Ca2VRh3 [R-3m] | N12 (remark: doubtful: it includes the strain energy of another functional's geometry) | ΔEf: -0.30 eV atom⁻¹
Co3NiAl2 [Cm] | MACE-MPA-0 (machine-learned potential) | ΔEf: -0.23 eV atom⁻¹
Nb2Co2GaBi [I-42d] | r2SCAN+rVV10 | ΔEf: -0.19 eV atom⁻¹
VCr [Imma] | BLYP (remark: doubtful: it includes the strain energy of another functional's geometry) | ΔEf: -0.05 eV atom⁻¹
LaSc6GaN8 [C2/m] | PET-OMAD-S (machine-learned potential) | ΔEf: -1.60 eV atom⁻¹
lanthanum zinc germanide LaZnGe [P6_3/mmc] | WC | ΔEf: -0.73 eV atom⁻¹
Y2ScBN4 [Pmmm] | GGA-PBEsol | ΔEf: -0.72 eV atom⁻¹
NbAu [P4/mmm] | DFT-LDA | ΔEf: -0.16 eV atom⁻¹
Co2Ni2SnGe [Pmc21] | GGA-PBEsol | ΔEf: -0.15 eV atom⁻¹
La-Cd-Sn compound La3Cd2Sn2 [Immm] | GGA-PBEsol | ΔEf: -0.59 eV atom⁻¹
iron manganese germanide Fe6MnGe [P4/mmm] | r²SCAN (remark: doubtful: it includes the strain energy of another functional's geometry) | ΔEf: 0.07 eV atom⁻¹
CdSn4S2Te3 [I4/mmm] | PET-MAD-S 1.6 (machine-learned potential) | ΔEf: -0.32 eV atom⁻¹
Pd5Ag2As [I4/mmm] | SCAN+rVV10 (remark: doubtful: it includes the strain energy of another functional's geometry) | ΔEf: -0.16 eV atom⁻¹
B1 ZnS | PET-OMAD-S (machine-learned potential) | ΔEf: -0.56 eV atom⁻¹; vs measured: ZnS (phase not stated): formation enthalpy -206 kJ/mol, or -1.07 eV/atom (298 K)
ZrTiSi2Se2 [P4mm] | PET-MAD-S 1.6 (machine-learned potential) | ΔEf: -1.07 eV atom⁻¹
SnGeSi4N8 [I-4] | HSE (remark: doubtful: two programs disagree under PBEsol) | ΔEf: -0.70 eV atom⁻¹
CuHgGe2P3As [P1] | BEEF-vdW (remark: doubtful: it includes the strain energy of another functional's geometry) | ΔEf: 0.08 eV atom⁻¹
InNiF3 [Pm-3m] | r²SCAN | ΔEf: -2.03 eV atom⁻¹
Y-Au-Ag compound Y2AuAg3 [P4mm] | GGA-PBEsol | ΔEf: -0.49 eV atom⁻¹
RhCu5 [C2/m] | LAK (remark: doubtful: it includes the strain energy of another functional's geometry) | ΔEf: 0.02 eV atom⁻¹
Zr-Rh-Al compound ZrRh6Al [P4/mmm] | r²SCAN | ΔEf: -0.62 eV atom⁻¹
platinum zinc indium silicide Pt2Zn4InSi [P-6m2] | PET-OMAD-S (machine-learned potential) | ΔEf: -0.27 eV atom⁻¹
barium bismuth sulfide BaBiS3 [P-1] | MACE-MPA-0 (machine-learned potential) | ΔEf: -0.95 eV atom⁻¹
cobalt ruthenium nickel silicide Co3RuNi4Si4 [Cm] | SevenNet-l3i5 (machine-learned potential) (remark: doubtful: it relaxed to a cell whose proportions differ from the given one's by over 8%) | ΔEf: -0.52 eV atom⁻¹
Mg2Pb3Se4Te [Imm2] | r²SCAN | ΔEf: -0.76 eV atom⁻¹
Ga2AlN2Sb [P3m1] | GGA-PBEsol | ΔEf: -0.46 eV atom⁻¹
YNiPb [P63/mmc] | GGA-PBEsol | ΔEf: -0.44 eV atom⁻¹
Hg6S5Se [C222] | DFT-LDA (remark: doubtful: it includes the strain energy of another functional's geometry) | ΔEf: -0.22 eV atom⁻¹
Ti-Ru-Co-Al compound TiRu5CoAl5 [I-4m2] | PET-OMat-S (machine-learned potential) | ΔEf: -0.67 eV atom⁻¹
La2Y4Li5Cd [I4/mmm] | r²SCAN | ΔEf: 0.02 eV atom⁻¹
SnPt2S2Se4 [P3m1] | HSE06+D3(BJ) (remark: doubtful: it includes the strain energy of another functional's geometry) | ΔEf: -0.46 eV atom⁻¹
calcium chromium tantalum oxide Ca2CrTaO6 [C2/m] | GGA-PBEsol | ΔEf: -2.85 eV atom⁻¹